Simulation summary

At the rev-vdW-DF2 level, the reaction Ru(dmbd)(CO)3* → Ru(dmbd)(CO)2* + CO* on Al-terminated RuAl(100) precovered with 14.9 Al per nm² (1.61 nm² cell, dmbd: 2,3-dimethylbutadiene) (remark: the saddle has no imaginary mode on a rigid slab; the surface itself rearranges; the layer is metastable; the saddle is mainly another motion than the bond's breaking) shows a Ru-C distance in the transition state (breaking bond) of 3.45 Å, a net Bader charge on the adsorbate in the transition state of -7.18 e and a zero-point correction to the forward barrier of -0.02 eV.
According to rev-vdW-DF2, the reaction Ru(Me-amd)2(CO)2* → Ru(Me-amd)2(CO)* + CO* on Ru(10-15) precovered with 11.8 H per nm² (1.69 nm² cell, Me-amd: N,N'-dimethylacetamidinate) (remark: DFT didn't follow the whole path) has a Ru-C distance in the transition state (breaking bond) of 3.09 Å, a magnitude of the transition state's imaginary frequency (rigid slab) of 77 cm-1, a net Bader charge on the adsorbate in the transition state of -0.96 e and a zero-point correction to the forward barrier of -0.02 eV.